Computed values

Task: estimate the r2SCAN+rVV10 result for CuIn₂LiTe₄ (I4̄).
Answer: mean Bader basin volume (Li) 3.9 Å³, mean Bader basin volume (Cu) 17.3 Å³, mean Bader basin volume (In) 24.6 Å³ and mean Bader basin volume (Te) 44.5 Å³

Q: What does r2SCAN meta-GGA give for ordered Ba₀.₅Sr₀.₅InSn (P6₃/mmc)?
A: The states at Fermi level with spin-orbit coupling is 0.29 per eV per atom.

Q: What does r2SCAN meta-GGA give for La2Ga5Al3 (Ibam)?
A: The formation energy is -0.52 eV/atom.

Task: estimate the r2SCAN+rVV10 result for Cl₆KNa₂Sb (R3).
Answer: formation energy -1.74 eV/atom

Q: What does r2SCAN meta-GGA give for SrAu2 (P6/mmm)?
A: The states at Fermi level with spin-orbit coupling is 0.30 per eV per atom.

Task: estimate the HSE06 hybrid DFT result for Mn₃PaSe₆ (R3).
Answer: theoretical gap of one spin 2.76 eV

Q: What does r2SCAN meta-GGA give for ordered Sr₀.₅Ca₀.₅AgZn (P3̄m1)?
A: The states at the Fermi level is 0.52 per eV per atom.

Q: What does r2SCAN meta-GGA give for Y5NiAg4 (P4/mmm)?
A: The colour CIELAB (L*) is 71, the colour CIELAB (a*) is 5, the colour CIELAB (b*) is 8 and the colour CIELAB (C*) is 10.